Simulation summary

r²SCAN run on ScHfMo4 (space group F-43m) finished: mean density of states in a window of roughly ±0.2 eV centred on E_F = 0.714 states/eV per atom
PBEsol run on Au3 In1 Sc4 (space group R-3m), 4.5 GPa finished: mean density of states in a window of roughly ±0.2 eV centred on E_F = 0.798 states/eV per atom
HSE06 run on Al1 Cu1 Sn1 (space group F-43m) finished: mean density of states in a window of roughly ±0.2 eV centred on E_F = 0.253 states/eV per atom, average Fermi velocity = 12.35 10⁵ m/s, G_Hill = 31.62 GPa, Young's modulus (Voigt–Reuss–Hill average) = 83.77 GPa, elastic stiffness coefficient c11 = 115.2 GPa, elastic stiffness coefficient c12 = 61.96 GPa
optB88-vdW run on Mo1 Nb1 Si4 (space group C2/m), 3 GPa finished: mean density of states in a window of roughly ±0.2 eV centred on E_F = 0.275 states/eV per atom
r2SCAN+SOC run on In1 Pd1 Pt1 Sc1 (space group F-43m) finished: mean density of states in a window of roughly ±0.2 eV centred on E_F = 0.455 states/eV per atom, average Fermi velocity = 6.779 10⁵ m/s
BLYP run on Ca1 Cu2 Sn2 (space group C2/m), uniaxial strain ε = -1% along [001] finished: mean density of states in a window of roughly ±0.2 eV centred on E_F = 0.429 states/eV per atom
r2SCAN+SOC run on Cd1 Pb2 Sn1 Te4 (space group P4mm), -1.6% isotropic strain within the (110) plane finished: mean density of states in a window of roughly ±0.2 eV centred on E_F = 0.090 states/eV per atom, energy difference ΔE with respect to the unstrained lattice = 6.232 meV/atom, mean in-plane normal stress in the tension-positive convention = -2.005 GPa
r²SCAN run on Hf3ZrC2N2 (space group Pmm2) finished: mean density of states in a window of roughly ±0.2 eV centred on E_F = 0.177 states/eV per atom